Computed values

CdGePAs (space group Cc), phosphorus-site sulfur (S_{P}), 1 of 8 replaced / HSE06 (remark: doubtful: it includes the strain energy of another functional's geometry) / substitution energy E_sub 0.46 eV
A15 Mo3Ir, molybdenum-site palladium (Pd_{Mo}), 1 of 24 replaced / r2SCAN / substitution energy E_sub 0.19 eV
W2Mo4C5Si (space group P3m1), silicon-site tin (Sn_{Si}), 1 of 4 replaced / r2SCAN / substitution energy E_sub 2.20 eV
Y2AgZn4Al3 (space group C222), zinc-site cadmium (Cd_{Zn}) (site 2 of 3), 1 of 12 replaced / PET-OMat-S (machine-learned potential) / substitution energy E_sub 0.41 eV
La2Au4Ga3Sb (space group P-4m2), As substituting for Sb, 1 in 4 / r2SCAN+D3(BJ) / substitution energy E_sub -0.03 eV
1T-TiS2, titanium-site iron (Fe_{Ti}), 1 of 9 replaced / rVV10 / substitution energy E_sub 3.47 eV
Li2PtH6 (space group Fm-3m), Bi substituting for Pt, 1 in 8 / PBEsol / substitution energy E_sub 7.12 eV
ScInGaN3 (space group Cc), scandium-site yttrium (Y_{Sc}), 1 of 6 replaced / r2SCAN / substitution energy E_sub 0.51 eV
ordered Ge0.125Si0.875 (space group Pmn2_1), germanium-site phosphorus (P_{Ge}), 1 of 4 replaced / MS-B86bl (remark: doubtful) / substitution energy E_sub 0.31 eV
W3O8 (space group P2/c), tungsten-site tantalum (Ta_{W}) (site 1 of 2), 1 of 12 replaced / vdW-DF-cx (remark: doubtful: it includes the strain energy of another functional's geometry) / substitution energy E_sub -2.85 eV
palmierite-type Ba3Nb2O8 (space group R-3m), oxygen-site germanium (Ge_{O}) (2-fold site), 1 of 32 replaced / PBEsol / substitution energy E_sub 7.51 eV
ordered CaRh2In0.5Ga1.5 (space group C222), calcium-site lanthanum (La_{Ca}), 1 of 6 replaced / PBEsol / substitution energy E_sub -0.72 eV
NaBiZr2O6 (space group R3), bismuth-site antimony (Sb_{Bi}), 1 of 4 replaced / r2SCAN / substitution energy E_sub 0.19 eV
Y2PdAs2 (space group P6_3mc), palladium-site nickel (Ni_{Pd}), 1 of 8 replaced / r2SCAN-L (remark: doubtful: it includes the strain energy of another functional's geometry) / substitution energy E_sub 0.19 eV
PbSe2 (space group I4/mcm), Mg substituting for Pb, 1 in 8 / PET-OMat-S (machine-learned potential) / substitution energy E_sub -0.72 eV
FePdNi2N (space group P4/mmm), iron-site manganese (Mn_{Fe}), 1 of 6 replaced / PBEsol / substitution energy E_sub -0.28 eV